| Crystal | System | Theory | Remark | Anharmonicity-corrected wavenumber (Morse model) [cm^-1] |
|---|---|---|---|---|
| α-cristobalite SiO2(101) with 4.9 single silanols per nm² | band of the O-H stretch of weakly hydrogen-bonded OH bonded to Si (the lower in wavenumber of 2 such; one mode per cell) at the reacting site after the step O-MoOCl3* + H → O-MoOCl2* + HCl (earlier: MoOCl4 binds at O-H and loses Cl as HCl), 1.6 nm² cell | r²SCAN+rVV10 | such values missed their lab check in r2SCAN+rVV10; the product may have lower forms; rough for a hydrogen-bonded group | 3498 |
| (0001) surface of β-Si3N4 bearing 6.0 NH2 and 6.0 NH per square nanometer | band of the antisymmetric N-H stretch of weakly hydrogen-bonded NH2 bonded to Si (3 modes per cell) at the reacting site before the step N-H* + Si(nPr)(OMe)3 → N-Si(nPr)(OMe)2* + MeOH, simulation cell of 1.5 nm² | r²SCAN+rVV10 | such values missed their lab check in r2SCAN+rVV10; rough for a hydrogen-bonded group | 3441 |